rev-vdW-DF2 predicts that SiH3 adsorbed on Co/Si-terminated CoSi(100) precovered with 2.6 acac per nm² (1.56 nm² cell, acac: acetylacetonate) has a shortest Si-Co distance (adsorbate Si, surface Co) of 2.26 Å, a minimum Si(ads)-Si(surf) bond distance of 2.69 Å, a shortest H-Co distance (adsorbate H, surface Co) of 1.58 Å and a longest silicon-hydrogen bond length in the adsorbate of 1.71 Å.